Cu4ICl3 [P-43m, No. 215] was studied in WC (remark: doubtful: it includes the strain energy of another functional's geometry), where its enthalpy of mixing ΔH_mix from the F-43m end members CuI and CuCl equals 17.77 meV/atom.